Formula  Case  Functional  Remark  Shortest Ga–O bond length [angstrom]  max. Ga-O bond distance [angstrom]  Interatomic distance of the Ga-O bond (substrate to adsorbate) [angstrom]
amorphous InGaZnO4 with 6.9 OH per nm²  surface Ga atom (bonded to 4 O, and to O of the adsorbate; 2.3 Å below the adsorbate-free surface's top heavy atom) beside intact adsorbed MeOH, coverage 0.86 per nm²  r2SCAN+rVV10  one small patch, and a learned potential made the glass; the surface is metastable, as it has a lower form; at best metastable, as a reacted form is lower  1.86  1.96  2.14